{"formula": "Re3OsIrAl5", "sg": "P4mm", "xc": "r2SCAN", "D_calc [g/cm3]": 12.83, "E_coh [eV/atom]": 6.05, "DOS at the Fermi level [per eV per atom]": 0.41}
{"formula": "VCrNaO₄", "sg": "Imma", "xc": "r2SCAN", "D_calc [g/cm3]": 4.07, "formation energy ΔE_cp relative to the most competing phases [meV/atom]": 95, "E_coh [eV/atom]": 5.32}
{"formula": "beta-FeB", "sg": "Pnma", "lab value": "density 6.75 g/cm³", "xc": "r2SCAN", "D_calc [g/cm3]": 6.81, "formation energy ΔE_cp relative to the most competing phases [meV/atom]": 20, "DOS at the Fermi level [per eV per atom]": 0.42}
{"formula": "LaHgGa", "sg": "P63mc", "xc": "r2SCAN", "D_calc [g/cm3]": 8.97, "formation energy ΔE_cp relative to the most competing phases [meV/atom]": 14, "E_coh [eV/atom]": 3.10, "DOS at the Fermi level [per eV per atom]": 0.07}
{"formula": "AuSbTe", "sg": "C2/c", "xc": "r2SCAN+rVV10", "D_calc [g/cm3]": 9.09, "E_coh [eV/atom]": 3.16}
{"formula": "Ni₂CaSi₂", "sg": "I4/mmm", "xc": "r2SCAN", "D_calc [g/cm3]": 4.69, "E_coh [eV/atom]": 4.80, "DOS at the Fermi level [per eV per atom]": 0.539}
{"formula": "aurostibite (AuSb₂)", "lab value": "density 9.91 g/cm³ (aurostibite, calculated from X-ray cell)", "xc": "r2SCAN", "D_calc [g/cm3]": 9.58, "formation energy ΔE_cp relative to the most competing phases [meV/atom]": -48, "E_coh [eV/atom]": 2.90, "DOS at the Fermi level [per eV per atom]": 0.42}
{"formula": "SrCuSb", "sg": "P63/mmc", "xc": "r2SCAN", "D_calc [g/cm3]": 5.79, "formation energy ΔE_cp relative to the most competing phases [meV/atom]": -55, "E_coh [eV/atom]": 3.58}